According to PBEsol, InGaBi2 [P-4m2] has a density ρ of 7.200 g/cm^3, a mean NN distance of 2.796 Å, a lattice parameter along the a axis of 4.607 Å, a lattice parameter c of 6.546 Å and a mean distance between the bismuth site and the 4 closest atoms of 2.827 Å.

According to r²SCAN, Hf2Nb2Mo2C5 [Cm] (+1.6% biaxial strain in the (001) plane) has a lattice parameter along the a axis of 5.632 Å, a cell length b of 9.534 Å, a lattice parameter c of 5.502 Å, a density ρ of 9.561 g/cm^3, a mean NN distance of 2.125 Å and a shortest Nb–neighbor distance in the first coordination shell of 2.105 Å.

At the PW91 level, CaHfNi4Si4 [C2/m] (+2% uniaxial strain along [100]) shows a N(E) within ~0.2 eV of EF of 0.649 states/eV per atom.

According to MACE-MPA-0 (machine-learned potential), Fe3Co3Pt2 [Pmmm] (+0.75% uniaxial strain along [100]) has an E_strained − E_unstrained of 0.249 meV per atom and a uniaxial stress σ (positive in tension) of 0.843 GPa.

At the HSE06 level, a freestanding sheet of SnSe2 shows an E_vac − E_VBM of 6.49 eV.

At the PBE level, a freestanding sheet of CrTaSe4 shows a N(E) within ~0.2 eV of EF of 0.364 states/eV per atom, a spin polarisation in the vicinity of the Fermi level of 10.36 % and a max. atomic spin moment ms of 2.394 μ_B.

At the HSE06 level, a freestanding sheet of SnSe (+1.5% biaxial strain in its plane) shows an E_vac − E_VBM of 4.58 eV.

According to EAM (force field), CoCu [Cm] has a bulk elastic modulus of 135 GPa.

According to LDA, BaAg2PAs [I4mm] has a volume per atom of 21.0 Å3/atom.

At the MACE-MPA-0 (machine-learned potential) level, Cd8Se3Te5 [Pm] (Pm order with 54% unlike pairs) shows an energy per atom referenced to the Pm-ordered phase with 46% unlike pairs of 0.297 meV per atom.

At the PET-OMat-S (machine-learned potential) level, WGeSi [I4mm] (-1% biaxial strain in the (001) plane) shows a volume per atom of 14.3 Å3/atom.

At the PET-MAD-S 1.6 (machine-learned potential) level, GeSb2S4 [I-4m2] shows a volume per atom of 23.2 Å3/atom.

According to r²SCAN, Y2FeSbO7 [Imma] has a magnetization M of 0.00 Bohr magnetons per atom.

According to PBEsol+D3(BJ), GaAl2BN4 [Amm2] (remark: doubtful: it includes the strain energy of another functional's geometry) has a formation energy per atom of -0.42 eV per atom.

At the PBE level, IrCo12Ga2Sn [P4/mmm] shows a formation energy per atom of 0.02 eV per atom.

At the PBEsol level, Cd8Se7Te [C2/m] shows a N(E) within ~0.4 eV of EF of 0.319 states/eV per atom.

At the PET-MAD-S 1.6 (machine-learned potential) level, LuCu4Al8 [I4/mmm] (-0.5% biaxial strain in the (001) plane) shows a volume per atom of 14.6 Å3/atom.

According to GW (G₀W₀@PBE), cubic perovskite SrZrO3 (at 2.5 GPa) has a calculated band gap of 4.93 eV.

At the rigid-ion Morse (force field) level, Ba3GeO5 [I4/mcm] (+1.5% biaxial strain in the (001) plane) shows an E_strained − E_unstrained of 2.028 meV per atom and an avg. in-plane stress (+ = tension) of 1.202 GPa.

At the PBE level, w-BN [P63mc] shows a Hill shear modulus of 383.1 GPa, a Hill-averaged Young's modulus of 856.4 GPa, an elastic constant C11 of 926.6 GPa, an elastic constant C12 of 129.3 GPa and an elastic constant C13 of 58.46 GPa. Experiment gives BN (cubic (c-BN), F-43m) a shear modulus of 405 GPa. Experiment gives BN (hexagonal, P63/mmc) a Young's modulus of 33.9 GPa (ceramic, 296 K, hot-pressed, anisotropic, perpendicular direction).

At the PBE level, Al3P2As [P3m1] shows a lowest zone-center optical phonon frequency (negative if imaginary) of 78.74 1/cm, an average high-frequency dielectric constant of 8.538, a long-wavelength refractive index n∞ averaged over polarisation directions of 2.922 and a ne − no of 0.000.

According to r²SCAN, SnGePb6 [Amm2] (remark: doubtful: it includes the strain energy of another functional's geometry) has a formation energy per atom of 0.13 eV per atom.

At the PBE level, wurtzite BP (-1% biaxial strain in the (0001) plane) shows a lowest zone-center optical phonon frequency (negative if imaginary) of 215.9 1/cm.

According to HSE06, CuInSe2 [P-4m2] (+2% uniaxial strain along [001]) has a calculated direct gap Eg,dir of 0.578 eV. Experiment gives unstrained CuInSe2 (chalcopyrite, I-42d) a band gap of 1.04 eV.